First-principles data

A Cl atom (in ClHO2V; bonded to V) of the adsorbed product of the step O-VOCl2* + H2O → O-VOCl(OH)* + HCl (earlier: VOCl3 binds at O-H and loses Cl as HCl) on α-cristobalite SiO2(101) with 4.9 single silanols per nm² (coverage 0.61 per nm²) was studied in r²SCAN+rVV10 (remark: the product may have lower forms), where its bonded Cl–V distance equals 2.16 Å and its vertical position with respect to the top non-H surface atom prior to adsorption equals 3.2 Å.